At the r2SCAN meta-GGA level, zinc on the hafnium site near the interface of a-HfO2 on a-InGaZn4O7 (a-HfO2 side, 5.9 Å from interface 1, site with 6 O nearest neighbors) (remark: one site in one model; a metastable level in HSE06; includes a wider rearrangement of the stack; involves a charge at which the stack's own anions bond to each other; not converged with the cell's size; the same calculation in HSE06 missed its lab check) shows a thermodynamic charge-state transition energy (0/-1) measured from the valence band top of amorphous InGaZn4O7 of 1.11 eV.